Computed values

compound & space group & system & functional & remark & result \\
\hline
amorphous form of InGaZnO4 & - & O atom (bonded to 3 In and 1 Zn; 3.17 Å from the defect) at interstitial H (charge -1; as a hydroxyl; nearest metals Zn at 2.2 Å, Ga at 2.2 Å, Ga at 2.6 Å, Zn at 2.8 Å and In at 3.1 Å) & HSE06 on r2SCAN geometries & such values missed their lab check; a learned potential made the glass; metals trap two of the electrons, and in HSE06 such forms are almost never as stable as charge +1; includes a lasting rearrangement of the glass; the sign means little, as η is near 1 & ¹⁷O QCC (C_Q) 4.11 MHz \\
amorphous SiO2 & - & reaction Si-O + H2 → Si-H + H-O of one molecule with one Si-O bond, at one 1.62 Å bond picked as typical, with the attacked Si bonded to 4 O, and the leaving O to 2 Si at an angle of 139° to the bond & PBE0-D3(BJ) on r2SCAN+rVV10 geometries & a learned potential made the glass; the highest of 2 saddles & calculated gamma-point energy gap of the simulation cell at the TS geometry 6.78 eV \\
adsorbate-free Ru(0001) & - & Si atom (in SiH; bonded to H, and to 3 Ru of the surface) of reacted SiH2 (split into SiH (on Ru) and H (on Ru)), at a coverage of 0.99/nm² & r2SCAN ΔSCF on r2SCAN+rVV10 geometries & its lab check passed, but had no case like this; other products may be lower & Si 2p3/2 core-level binding energy relative to EF (calibrated against one experimental peak) 98.76 eV \\
elemental silicon & Fd-3m, cubic & Li interstitial at the (111) ISF, net charge +1, measured from its minimum-energy position in the bulk & PBEsol on rescaled r2SCAN geometries (VASP) & not checked against measurements & relative energy of the site adjacent to 6 silicon atoms at a distance of 1.6 Å from the middle of the fault -0.153 eV \\